Calculated properties

formula; space group; method; bulk modulus K [GPa]
ScGaO3 (scandium gallium oxide); C2/m; r2SCAN; 161
FK2Nb3O8Sn; Cm; r2SCAN; 156